DFT results

15R-zinc monosulfide (No. 160), +2.25% [112̄0]/[11̄00] shear strain by mBJ -> calculated direct gap Eg,dir 3.777 eV; vs observed: unstrained ZnS (β, F-43m): band gap 3.54 eV (300 K)
ordered AgGa₀.₅Al₀.₅O₂ (No. 164) by PBEsol -> bulk modulus K 163 GPa